Computed values

| compound | symmetry | functional | width of the spectral range with hyperbolic behavior [eV] | chroma √(a*² + b*²) | CIELAB lightness | a* | yellowness (b*) | minimum plasma frequency over polarization directions [eV] |
|---|---|---|---|---|---|---|---|---|
| Ag4Cl | #63 | DFT-r2SCAN | 1.43 | 16 | 74 | 11 | 11 | 0.64 |